When Cl_i migration in zinc-blende indium phosphide (space group No. 216) (path: the lowest for long-range travel, charge -1) is calculated with r²SCAN (remark: this method missed its lab check), the ΔP_min, lowest principal value of the transition-state elastic dipole tensor less the orientational average of the ground-state one (P > 0 for expansion) is -2.6 eV, the second-largest eigenvalue of the migration dipole tensor P_sad − ⟨Pgs⟩, ground state averaged over its orientations, positive sign for dilation is -0.6 eV and the largest principal value of the saddle-point elastic dipole tensor relative to the orientationally averaged ground-state dipole tensor (positive for lattice expansion) is 7.2 eV.
When vacancy-mediated Na diffusion on the Ca sublattice in fluorite calcium fluoride (path: the lowest for long-range travel, charge -3) is calculated with GGA-PBEsol (remark: the pair may not be bound; not checked against measurements), the ΔP_min, lowest principal value of the transition-state elastic dipole tensor less the orientational average of the ground-state one (P > 0 for expansion) is -1.3 eV, the second-largest eigenvalue of the migration dipole tensor P_sad − ⟨Pgs⟩, ground state averaged over its orientations, positive sign for dilation is 6.8 eV and the largest principal value of the saddle-point elastic dipole tensor relative to the orientationally averaged ground-state dipole tensor (positive for lattice expansion) is 11.3 eV.
When Ni_i migration in 3C-gallium phosphide (path: the lowest for long-range travel, charge 0) is calculated with HSE (remark: not checked against measurements), the ΔP_min, lowest principal value of the transition-state elastic dipole tensor less the orientational average of the ground-state one (P > 0 for expansion) is -2.5 eV, the second-largest eigenvalue of the migration dipole tensor P_sad − ⟨Pgs⟩, ground state averaged over its orientations, positive sign for dilation is -0.1 eV and the largest principal value of the saddle-point elastic dipole tensor relative to the orientationally averaged ground-state dipole tensor (positive for lattice expansion) is 0.7 eV.
We ran GGA-PBEsol on vacancy-mediated Ga diffusion on the Zn sublattice in zinc-blende ZnS (space group No. 216) (path: the lowest for long-range travel, charge -1) (remark: not checked against measurements) and found that its ΔP_min, lowest principal value of the transition-state elastic dipole tensor less the orientational average of the ground-state one (P > 0 for expansion) is -5.5 eV, its second-largest eigenvalue of the migration dipole tensor P_sad − ⟨Pgs⟩, ground state averaged over its orientations, positive sign for dilation is -2.5 eV and its largest principal value of the saddle-point elastic dipole tensor relative to the orientationally averaged ground-state dipole tensor (positive for lattice expansion) is 2.5 eV.
When Ta_i migration in sapphire (alumina) (path: the lowest for long-range travel along one line, charge +2) is calculated with r²SCAN (remark: a rival form or path lies close; the supercell may bias an open shell's anisotropy; not checked against measurements), the ΔP_min, lowest principal value of the transition-state elastic dipole tensor less the orientational average of the ground-state one (P > 0 for expansion) is -1.8 eV, the second-largest eigenvalue of the migration dipole tensor P_sad − ⟨Pgs⟩, ground state averaged over its orientations, positive sign for dilation is 3.7 eV and the largest principal value of the saddle-point elastic dipole tensor relative to the orientationally averaged ground-state dipole tensor (positive for lattice expansion) is 5.9 eV.
When Zn migration by the interstitial mechanism in cubic BAs (space group F-43m) (path: the lowest for long-range travel, charge +2) is calculated with r²SCAN (remark: not checked against measurements), the ΔP_min, lowest principal value of the transition-state elastic dipole tensor less the orientational average of the ground-state one (P > 0 for expansion) is -2.9 eV, the second-largest eigenvalue of the migration dipole tensor P_sad − ⟨Pgs⟩, ground state averaged over its orientations, positive sign for dilation is 5.2 eV and the largest principal value of the saddle-point elastic dipole tensor relative to the orientationally averaged ground-state dipole tensor (positive for lattice expansion) is 5.2 eV.
When vacancy-mediated F diffusion on the O sublattice in rhombohedral lanthanum aluminate (path: the lowest for long-range travel, charge +1) is calculated with HSE (remark: rough, as the host's stress is far from linear; a rival form or path lies close; the pair may not be bound; an unconfirmed saddle; not checked against measurements), the ΔP_min, lowest principal value of the transition-state elastic dipole tensor less the orientational average of the ground-state one (P > 0 for expansion) is -0.7 eV, the second-largest eigenvalue of the migration dipole tensor P_sad − ⟨Pgs⟩, ground state averaged over its orientations, positive sign for dilation is 9.3 eV and the largest principal value of the saddle-point elastic dipole tensor relative to the orientationally averaged ground-state dipole tensor (positive for lattice expansion) is 18.0 eV.
When interstitial vanadium diffusion in baddeleyite (zirconia) (path: the lowest for long-range travel along one line, charge +2) is calculated with HSE (remark: a rival form or path lies close; the supercell may bias an open shell's anisotropy; not checked against measurements), the ΔP_min, lowest principal value of the transition-state elastic dipole tensor less the orientational average of the ground-state one (P > 0 for expansion) is 1.8 eV, the second-largest eigenvalue of the migration dipole tensor P_sad − ⟨Pgs⟩, ground state averaged over its orientations, positive sign for dilation is 6.2 eV and the largest principal value of the saddle-point elastic dipole tensor relative to the orientationally averaged ground-state dipole tensor (positive for lattice expansion) is 25.3 eV.
When vacancy-mediated Mo diffusion on the Ag sublattice in Ag (silver) (space group No. 225) (path: the lowest for long-range travel) is calculated with GGA-PBEsol (remark: a rival form or path lies close; this method missed its lab check), the ΔP_min, lowest principal value of the transition-state elastic dipole tensor less the orientational average of the ground-state one (P > 0 for expansion) is -1.3 eV, the second-largest eigenvalue of the migration dipole tensor P_sad − ⟨Pgs⟩, ground state averaged over its orientations, positive sign for dilation is 1.1 eV and the largest principal value of the saddle-point elastic dipole tensor relative to the orientationally averaged ground-state dipole tensor (positive for lattice expansion) is 6.7 eV.
When Pt_i migration in C (carbon) (space group No. 227) (path: the lowest for long-range travel, charge 0) is calculated with r²SCAN (remark: a rival form or path lies close; this method missed its lab check), the ΔP_min, lowest principal value of the transition-state elastic dipole tensor less the orientational average of the ground-state one (P > 0 for expansion) is -18.2 eV, the second-largest eigenvalue of the migration dipole tensor P_sad − ⟨Pgs⟩, ground state averaged over its orientations, positive sign for dilation is -4.9 eV and the largest principal value of the saddle-point elastic dipole tensor relative to the orientationally averaged ground-state dipole tensor (positive for lattice expansion) is 33.2 eV.
When vacancy-mediated La diffusion on the Sc sublattice in cubic scandium oxide (path: the lowest for long-range travel, charge -3) is calculated with GGA-PBEsol (remark: a rival form or path lies close; not checked against measurements), the ΔP_min, lowest principal value of the transition-state elastic dipole tensor less the orientational average of the ground-state one (P > 0 for expansion) is -8.2 eV, the second-largest eigenvalue of the migration dipole tensor P_sad − ⟨Pgs⟩, ground state averaged over its orientations, positive sign for dilation is -7.2 eV and the largest principal value of the saddle-point elastic dipole tensor relative to the orientationally averaged ground-state dipole tensor (positive for lattice expansion) is 2.8 eV.
When As_i migration in BN (boron nitride) (space group No. 216) (path: the lowest for long-range travel, charge -1) is calculated with r²SCAN (remark: a rival form or path lies close; not checked against measurements), the ΔP_min, lowest principal value of the transition-state elastic dipole tensor less the orientational average of the ground-state one (P > 0 for expansion) is -17.3 eV, the second-largest eigenvalue of the migration dipole tensor P_sad − ⟨Pgs⟩, ground state averaged over its orientations, positive sign for dilation is -2.7 eV and the largest principal value of the saddle-point elastic dipole tensor relative to the orientationally averaged ground-state dipole tensor (positive for lattice expansion) is 21.1 eV.